Simulation summary

Within r2SCAN, Cs4Mo3O10(OH)2 [P1, no. 1] is found to have a net magnetic moment μ of 0.0 Bohr magnetons per atom.
Na7Dy3Cl16 [P-1, no. 2] was studied in r2SCAN+rVV10 (remark: 4f moments left out), where its net magnetic moment μ equals 0.0 Bohr magnetons per atom.